We ran r²SCAN ΔSCF on r²SCAN+rVV10 geometries on an N atom (in C12H29N3Ta; bonded to 2 C and Ta; one of 2 alike) of the adsorbed product of the step N-H* + Ta(NtBu)(NEt2)3 → N-Ta(NtBu)(NEt2)2* + HNEt2 on β-Si3N4(0001) with 6.0 NH2 and 6.0 NH per nm² (coverage 0.67 per nm²) (remark: its lab check passed, but had no case like this; the product may have lower forms) and found that its N 1s core ionization energy (relative to the vacuum level of the surface with no adsorbate, calibrated using one experimental peak) is 402.02 eV, its N 1s binding energy shift relative to the substrate peak is 1.60 eV, its initial-state component of the N 1s binding energy shift with respect to the substrate line is 1.52 eV and its core-hole screening contribution to the N 1s BE shift relative to the substrate signal is 0.08 eV.
We ran PBEsol ΔSCF on r²SCAN+rVV10 geometries on an N atom (in C12H33HfN4; bonded to 2 C and Hf; one of 3 alike) of reacted Hf(NEtMe)4 (turned into C12H33HfN4 (with H from the slab, on O)) on non-crystalline HfO2 carrying 6.7 OH per nm² of surface (θ = 0.42 nm⁻²) (remark: its lab check passed, but had no case like this; one small patch, and a learned potential made the glass; other products may be lower) and found that its N 1s core ionization energy (relative to the vacuum level of the surface with no adsorbate, calibrated using one experimental peak) is 401.73 eV.
We ran PBEsol ΔSCF on r²SCAN+rVV10 geometries on an N atom (in H8NSi3; bonded to 3 Si) of reacted trisilylamine (split into FH8NSi3 (with F from the slab, with no bond to the surface) and H (on Si)) on Si(100)-(2×1), with one F on each dimer atom (coverage 0.85 per nm²) (remark: its lab check passed, but had no case like this; other products may be lower) and found that its N 1s core ionization energy (relative to the vacuum level of the surface with no adsorbate, calibrated using one experimental peak) is 403.78 eV.
We ran r²SCAN ΔSCF on r²SCAN+rVV10 geometries on an N atom (in H3N2; bonded to H and N, and to Ti of the surface; accepting an H bond from O) of the adsorbed product of the step N2H4 → NHNH2* + H* (N2H4 dissociates at a bond to H) on pristine rutile TiO2(110) (θ = 0.87 nm⁻²) (remark: the product may have lower forms) and found that its N 1s core ionization energy (relative to the vacuum level of the surface with no adsorbate, calibrated using one experimental peak) is 404.30 eV.
We ran RPBE ΔSCF on r²SCAN+rVV10 geometries on an N atom (in C8H20N2Si; bonded to 2 C and Si) of reacted SiH2(NEt2)2 (split into C8H20N2Si (on O and Ru) and 2 × H (on Ru)) on Ru(0001), with a quarter layer of O in hcp hollows (2×2) (coverage 0.57 per nm²) (remark: its lab check passed, but had no case like this; other products may be lower) and found that its N 1s BE (vs. E_F, one-point calibration to experiment) is 397.87 eV.
We ran HSE06 ΔSCF on r²SCAN+rVV10 geometries on an N atom (in C11H24HfN3; bonded to H, 2 C and Hf; donating an H bond to O) of reacted HfCp(NMe2)3 (turned into C11H24HfN3 (with H from the slab, on O)) on germanium (100) surface (2×1) whose dimers each carry one hydrogen atom and one OH group, with all the groups on the same side of the row (θ = 0.78 nm⁻²) (remark: its lab check passed, but had no case like this; other products may be lower) and found that its N 1s core ionization energy (relative to the vacuum level of the surface with no adsorbate, calibrated using one experimental peak) is 404.33 eV.